First-principles data

| Compound | Symmetry | Case | Method | Remark | Result |
|---|---|---|---|---|---|
| Mg2CuScS4 | Pmm2 | - | DFT (PBEsol) | - | cell volume per atom 22 Å3/atom |
| Ni1 O4 Sb1 | I41md | - | MACE-MPA-0 (machine-learned potential) | - | elastic constant C44 78.93 GPa; Voigt-Reuss-Hill Poisson ratio ν_VRH 0.286; longitudinal sound speed in the polycrystalline material 6.340 km s⁻¹; polycrystalline shear wave velocity 3.471 km s⁻¹; elastic-constant Debye temperature T_D 517.1 K |
| Mg2C3 (dimagnesium tricarbide) | Pnnm | at 12 GPa | HSE06+BSE | - | binding energy of the first direct exciton 0.675 eV; reflectance at 589 nm 19.28 %; refractive index n (λ = 589 nm) 2.566 |
| As1 Bi1 Se1 | Pnma | - | DFT (PBEsol) | - | E_form -0.1 eV atom⁻¹ |
| BaSiF6 (barium fluosilicate) | R-3 | on the lattice of SrSiF6 | DFT-LDA | doubtful | directionally averaged hole effective mass (harmonic mean) 2.161 m_0 |
| Ge1 Pb4 S2 Se3 | R-3m | - | PET-OMat-S (machine-learned potential) | - | compression modulus 48 GPa |
| ordered BaSi0.25Ge0.75 | Cm | - | DFT (PBEsol) | - | cell volume per atom 31 Å3/atom |
| Ga1 Mn2 Nb1 | Fm-3m | spins ferromagnetic | r2SCAN meta-GGA | - | net magnetization 1.4 μB per atom |
| Pd2 Pu1 Si2 | I4/mmm | - | HSE06 hybrid DFT | - | average DOS within approximately ±0.4 eV of the Fermi level 0.506 states/eV per atom; largest single-site spin moment (m_max) 4.831 Bohr magnetons |
| NiBiF5 | C2/c | spins up-up-down-down | DFT (PBEsol) | - | mean nearest-neighbour (NN) spacing 2.015 Å |
| C6H12Se2 | P-1 | at 1.5 GPa | rVV10 | - | cell volume per atom 9 Å3/atom |
| Hf3NbCN2 | Imm2 | - | rSCAN | - | average DOS within approximately ±0.2 eV of the Fermi level 0.408 states/eV per atom |
| ordered Mg0.5Cd0.5S0.75Se0.25 | Pmm2 | - | DFT (PBEsol) | without LO-TO splitting | highest optical phonon frequency at Γ 340 cm^-1 |
| Al1 B1 Cu4 Ga2 S8 | C2 | -1.5% biaxial strain in the (001) plane | HSE06 hybrid DFT | - | theoretical direct band gap 2.851 eV |
| Al4 In1 N2 P3 | R3m | -1% biaxial strain in the (0001) plane | HSE06 hybrid DFT | - | theoretical direct band gap 0.564 eV; strain energy 2.395 meV/atom; average in-plane normal stress (+ tensile, − compressive) -2.265 GPa |
| As2 Sn2 Te5 | P-3m1 | -1% biaxial strain in the (0001) plane | rev-vdW-DF2 | - | strain energy 1.382 meV/atom; average in-plane normal stress (+ tensile, − compressive) -0.747 GPa |